- Al substituting for Ti in a stack of amorphous HfO2 sandwiched between Ti3AlC(001) electrodes, first atomic layer on the electrode side of interface 1, site bound to 4 Al, 1 C and 1 O, 7.2×10¹³ defects/cm²: r2SCAN (remark: one site in one model; not checked against measurements) formation energy with EF pinned to the electrode's Fermi level, against fcc Al and hcp Ti 0.83 eV
- Al at Hf's lattice site in an m-HfO2(001) stack between TaN(001) electrodes, in monoclinic HfO2, 8.8 Å from the outermost electrode layer at interface 2, site with 7 O nearest neighbours, areal density 7.5×10¹³ cm⁻²: HSE06 (remark: one site in one model; far spins add noise; a hybrid's energy for a metal is a doubtful reference; not checked against measurements) formation energy with EF pinned to the electrode's Fermi level, against fcc Al and hcp Hf 1.46 eV
- N substituting for O in a stack of orthorhombic Hf0.5Zr0.5O2 sandwiched between TiN(111) electrodes, 1.1 Å from the outermost atomic plane of the electrode at interface 1, coordinated by 3 Ti and 1 Zr, 6.3×10¹³ cm⁻²: PBEsol (remark: one site in one model; not checked against measurements) defect formation energy for electrons exchanged with the electrode Fermi level, with respect to N2 and O2 molecules 2.33 eV
- O vacancy in TiN(001)/a-Al2O3/TiN(001), 5.4 angstrom from the electrode's outer atomic plane at interface no. 1, inside non-crystalline Al2O3, bonding partners 3 Al, 8.6×10¹³ per square centimetre: r2SCAN (remark: one site in one model; includes a wider rearrangement of the stack; a lone defect's would differ; not checked against measurements) formation energy with EF at the electrode Fermi level, relative to O2 molecules 5.28 eV, ΔE for O scavenging from this site into an inner N site of the electrode, displaced N towards or into the interface (negative if favourable) 5.98 eV, O scavenging energy with this site's O substituting at an already empty N site in the electrode (negative = energy gain) 0.68 eV, reaction energy for moving this site's oxygen atom to the nearer interface (negative = exothermic) 0.08 eV
- N_O in an amorphous-SiO2 stack between Ru(0001) electrodes carrying 1.1×10¹⁴ additional O per cm², 1.2 Å from the outermost atomic plane of the electrode at interface 1, coordinated by 1 Ru and 1 Si, 10.5×10¹³ cm⁻²: r2SCAN (remark: one site in one model; the defect moves or rebonds away from this site; not checked against measurements) defect formation energy for electrons exchanged with the electrode Fermi level, with respect to N2 and O2 molecules 2.08 eV
- Al substituting for N in a stack of amorphous HfO2 sandwiched between TiN(001) electrodes, 2.6 Å from the electrode's outer plane at interface 1, at a site bonded to 5 Ti, 8.6×10¹³ per cm²: PBEsol (remark: one site in one model; the defect moves or rebonds away from this site; includes a wider rearrangement of the stack; not checked against measurements) formation energy at the electrode's Fermi level (against fcc Al and N2 molecules) 2.88 eV
- Mg_Al in the Mo(110)/a-Al2O3/Mo(110) stack, 2.9 Å from the electrode's outer plane at interface 1, at a site bonded to 4 O, 8.9×10¹³ per cm²: HSE06 (remark: one site in one model; includes another atom's leaving its site; includes a wider rearrangement of the stack; a hybrid's energy for a metal is a doubtful reference; not checked against measurements) formation energy at the electrode's Fermi level (against hcp Mg and fcc Al) -0.03 eV
- interstitial H in a stack of amorphous HfO2 between Ru(0001) electrodes, 3.2 Å inside the electrode from interface 1, 10.5×10¹³ per cm²: HSE06 (remark: one site in one model; run without spin; not checked against measurements) formation energy with EF at the electrode Fermi level, relative to H2 molecules 0.14 eV